With LDA, we obtain for Ti3Sr2BaO9 (Cmmm) a calculated band gap of 1.76 eV.